DFT results

Calculations on the (112) surface of MnAl2Si (P42/mnm) (no spin) with DFT-r2SCAN yield a γ<sub>surf</sub> of 1.91 J/m^2.
With DFT-r2SCAN, we obtain for the (100) surface of Na2MnGeS4 (I-4) a γ<sub>surf</sub> of 0.47 J/m^2.
With DFT-r2SCAN, we obtain for the Ti<sub>2</sub>CrRh(221) surface (Fm-3m) a γ<sub>surf</sub> of 2.16 J/m^2.
Calculations on the (321) surface of Rb2Pb2S3 (I213) with r2SCAN+rVV10 (remark: may be polar) yield a γ<sub>surf</sub> of 0.37 J/m^2.
Calculations on the (043) surface of Fe3Al2Si4 (Cmcm) (no spin) with DFT-r2SCAN yield a γ<sub>surf</sub> of 2.11 J/m^2.
With r2SCAN+rVV10, we obtain for the (20-1) surface of Zn2Sn2As3P (C2) (remark: may be polar) a γ<sub>surf</sub> of 0.99 J/m^2.
With DFT-r2SCAN, we obtain for the MnAl<sub>3</sub>(21-32) surface (P-6m2) a γ<sub>surf</sub> of 1.29 J/m^2.
With DFT-r2SCAN, we obtain for the (10-14) surface of dolomite-type SrSn(BO3)2 (R-3) a γ<sub>surf</sub> of 0.86 J/m^2.
With DFT-r2SCAN, we obtain for the Ir<sub>4</sub>ZnAl<sub>3</sub>(112) surface (Pmmm) a γ<sub>surf</sub> of 2.32 J/m^2.
Calculations on the scheelite-type KTcO<sub>4</sub>(112) surface with DFT-r2SCAN yield a γ<sub>surf</sub> of 0.21 J/m^2.
Calculations on the Nb<sub>2</sub>FeB<sub>2</sub>(301) surface (P4/mbm) with DFT-r2SCAN yield a γ<sub>surf</sub> of 3.30 J/m^2.
With DFT-r2SCAN, we obtain for the Cr3Si-type Ti<sub>3</sub>Hg(310) surface a γ<sub>surf</sub> of 1.99 J/m^2.
Calculations on the La<sub>2</sub>CuSn<sub>6</sub>(113) surface (Amm2) with DFT-r2SCAN yield a γ<sub>surf</sub> of 0.73 J/m^2.
Calculations on the ordered W<sub>0.75</sub>Mo<sub>0.25</sub>S<sub>2</sub>(10-16) surface (P-6m2) with r2SCAN+rVV10 (remark: may be polar) yield a γ<sub>surf</sub> of 1.41 J/m^2.
With DFT-r2SCAN, we obtain for the (105) surface of Hf2Zn (I4/mmm) a γ<sub>surf</sub> of 1.98 J/m^2.
With DFT-r2SCAN, we obtain for the (102) surface of Ta4BeB3 (Amm2) a γ<sub>surf</sub> of 3.72 J/m^2.
Calculations on the Cs<sub>2</sub>BeO<sub>2</sub>(11-1) surface (P2<sub>1</sub>/c) with DFT-r2SCAN yield a γ<sub>surf</sub> of 0.26 J/m^2.
Calculations on the BiTeSe<sub>4</sub>(011) surface (P2/m) with r2SCAN+rVV10 yield a γ<sub>surf</sub> of 0.26 J/m^2.
With DFT-r2SCAN, we obtain for the Fe<sub>3</sub>Co<sub>4</sub>Ga(113) surface (P4/mmm) a γ<sub>surf</sub> of 2.62 J/m^2.
Calculations on the (31-1) surface of CF4 (C2/c) with r2SCAN+D4 yield a γ<sub>surf</sub> of 0.07 J/m^2.
With DFT-r2SCAN, we obtain for the Ca<sub>2</sub>AuSi<sub>2</sub>(112) surface (Immm) a γ<sub>surf</sub> of 0.78 J/m^2.
Calculations on the Fe<sub>7</sub>Al<sub>12</sub>(010) surface (P-1) with DFT-PBEsol yield a γ<sub>surf</sub> of 2.04 J/m^2.
With DFT-r2SCAN, we obtain for the Ba<sub>2</sub>AgInO<sub>4</sub>(101) surface (P4/mmm) (remark: may be polar) a γ<sub>surf</sub> of 0.84 J/m^2.
With r2SCAN+rVV10, we obtain for the (10-10) surface of β-Na2S2 (P63/mmc) a γ<sub>surf</sub> of 0.43 J/m^2.
With DFT-r2SCAN, we obtain for the ramsdellite TiO<sub>2</sub>(101) surface a γ<sub>surf</sub> of 0.66 J/m^2. Experimentally, TiO2 (rutile, P42/mnm) has a mean surface energy of 2.2 J/m² (surface enthalpy).
With DFT (LDA), we obtain for the (0001) surface of Ti3RhC2 (P63/mmc) a γ<sub>surf</sub> of 2.55 J/m^2.
With DFT-PBEsol, we obtain for the (001) surface of Ti3IrN (Cmcm) a γ<sub>surf</sub> of 2.44 J/m^2.
With DFT-r2SCAN, we obtain for the TaVMo(013) surface (Imma) a γ<sub>surf</sub> of 3.22 J/m^2.
With DFT-r2SCAN, we obtain for the Bi<sub>2</sub>WO<sub>6</sub>(101) surface (C2/m) a γ<sub>surf</sub> of 0.52 J/m^2.
With DFT-r2SCAN, we obtain for the (321) surface of Nd3Cu3Bi4 (I-43d) (remark: may be polar) a γ<sub>surf</sub> of 0.98 J/m^2.
With DFT-r2SCAN, we obtain for the Mo<sub>2</sub>CoB<sub>2</sub>(013) surface (Immm) (no spin) a γ<sub>surf</sub> of 3.42 J/m^2.
Calculations on the t-Se(02-21) surface with r2SCAN+rVV10 yield a γ<sub>surf</sub> of 0.24 J/m^2. In the lab, Se (P3121) shows a mean surface energy of 0.291 J/m² (sessile drop).